Computed values

When tetragonal Cs2NaUOF5 in I4mm is calculated with r2SCAN+U shifted to the HSE06 gap, the photon energy hν at the 1 per micron onset of direct absorption is 3.69 eV, the calculated onset–gap separation (E_onset − E_gap) is 0.05 eV, the photon energy hν at the 10 per micron onset of direct absorption is 5.74 eV, the direct optical absorption coefficient α at λ = 589 nm is 0.00 per μm and the ideal solar conversion efficiency of a 0.5 micron thick PV cell without phonon-assisted absorption is 0.2 %.
When Na2LiUCl6 in R3 is calculated with r2SCAN+U shifted to the HSE06 gap, the photon energy hν at the 1 per micron onset of direct absorption is 3.41 eV, the calculated onset–gap separation (E_onset − E_gap) is 0.01 eV, the photon energy hν at the 10 per micron onset of direct absorption is 3.73 eV, the direct optical absorption coefficient α at λ = 589 nm is 0.00 per μm and the ideal solar conversion efficiency of a 0.5 micron thick PV cell without phonon-assisted absorption is 1.6 %.
When monoclinic K3Ce2ScSe6 in C2/m is calculated with r2SCAN+rVV10 shifted to the HSE06 gap, the photon energy hν at the 1 per micron onset of direct absorption is 3.14 eV, the calculated onset–gap separation (E_onset − E_gap) is 0.36 eV, the photon energy hν at the 10 per micron onset of direct absorption is 5.04 eV, the direct optical absorption coefficient α at λ = 589 nm is 0.00 per μm and the ideal solar conversion efficiency of a 0.5 micron thick PV cell without phonon-assisted absorption is 2.3 %.
We ran r2SCAN shifted to the HSE06 gap on monoclinic LaAu(CO3)2 in C2/c and found that its photon energy hν at the 1 per micron onset of direct absorption is 5.46 eV, its calculated onset–gap separation (E_onset − E_gap) is 0.27 eV, its photon energy hν at the 10 per micron onset of direct absorption is 5.63 eV, its direct optical absorption coefficient α at λ = 589 nm is 0.00 per μm and its ideal solar conversion efficiency of a 0.5 micron thick PV cell without phonon-assisted absorption is 0.0 %.